Calculated properties

Formula  Space group  Case  Theory  Remark  Result  experimental value
PbPtO4  P2/m  -  GGA-PBEsol  -  volume 12.3 Å³ per atom  -
Hg2Pb2TeSe3  Fmm2  -  HSE06  -  calculated band gap 0.71 eV  -
Sr4P2BrI  R-3m  -  GGA-PBEsol  without LO-TO splitting  top optical phonon 266 cm⁻¹  -
Cu2InCoSe4  I-42m  -  LDA  -  density of states within about 0.2 eV of the Fermi level 0.612 states/eV per atom; spin polarisation near the Fermi level -2.51 %; largest spin moment on one atom 1.819 μB  -
MnPd5  P-62m  applied [1-100]–[11-20] shear of +6.75%  LDA (VWN)  not the ground state  density of states within about 0.2 eV of the Fermi level 1.261 states/eV per atom; spin polarisation near the Fermi level 23.74 %; largest spin moment on one atom 3.760 μB  -
MgSiF6  Fm-3m  -  SevenNet-0 (machine-learned potential)  -  energy of formation -3.29 eV per atom  -
hexagonal diamond Si  P63/mmc  +3% biaxial strain in the (10-10) plane  HSE06  -  calculated smallest direct gap 1.551 eV  unstrained Si (phase not stated): smallest direct gap = 3.4 eV (4.2 K, at Γ point)
SnPt2Se6  P-3m1  +1% (0001) biaxial strain  r²SCAN+D3(BJ)  -  calculated band gap 0.00 eV  -
SnVSe2Te2  P3m1  -  PBEsol+DMFT  -  calculated band gap 0.00 eV  -
SnGeSi4  P3m1  -0.8% strain applied along the [0001] axis  PET-MAD-S 1.6 (machine-learned potential)  without LO-TO splitting  top optical phonon 502 cm⁻¹  -
LaAlPb  I4_1md  -  GGA-PBEsol  -  density of states within about 0.2 eV of the Fermi level 0.386 states/eV per atom  -
cubic ZrN  -  -  HSE06  -  calculated band gap 0.00 eV  band gap = 0 eV (NaCl type, a metal, no gap)
AgCuTl2S4  I-42m  -  SG4  -  lowest optical phonon at the zone centre (negative if imaginary) 39.50 cm⁻¹  -
MgCd7C4  P-43m  -  HSE06  doubtful: the cell and its end members may not have kept one structure  energy of mixing from Mg2C and Cd2C in the Fm-3m structure -5.341 meV/atom  -
InGa3P3Sb  P3m1  (11-20) biaxial strain, ε_∥ = +1.6%, ε_⊥ = 0  optPBE-vdW  -  energy relative to the unstrained cell 5.112 meV/atom; mean in-plane stress, positive in tension 2.118 GPa  -
Ag4I3Cl  Pm-3m  -  r²SCAN  -  hole mass (harmonic mean over directions) 0.415 m_e  -
YGaN2  P-4m2  -  PET-OMAD-S (machine-learned potential)  -  elastic constant C44 15.97 GPa; Poisson's ratio (Hill average) 0.392; longitudinal speed of sound in a polycrystal 5.763 km/s; transverse speed of sound in a polycrystal 2.433 km/s; elastic Debye temperature 336.5 K  -
PdNi2Ga  P4/mmm  -1.6% (110) biaxial strain  PBEsol+DMFT  -  calculated band gap 0.00 eV  -
La2AgF8  C2/m  -  HSE06  -  energy of formation -3.35 eV per atom  -
Ag5Sn  C2  -3% (100) biaxial strain  PET-MAD-S 1.6 (machine-learned potential)  -  lowest optical phonon at the zone centre (negative if imaginary) 63.93 cm⁻¹  -
delafossite YCuO2  R-3m  -  GGA-PBEsol  -  calculated band gap 2.62 eV  YCuO2 (phase not stated): optical gap = 3.5 eV
Cd3ZnSTe3  P3m1  -  PBEsol+SOC  doubtful: it includes the strain energy of another functional's geometry  energy of formation -0.40 eV per atom  -
MgZnSe2  R-3m  -2% (0001) biaxial strain  GGA-PBEsol  -  energy relative to the unstrained cell 7.719 meV/atom; mean in-plane stress, positive in tension -3.205 GPa  -
Mn2CoGe  F-43m  +1.5% strain applied along the [001] axis  CHGNet 0.3.0 (machine-learned potential)  -  energy relative to the unstrained cell 0.057 meV/atom; uniaxial stress, positive in tension 0.141 GPa  -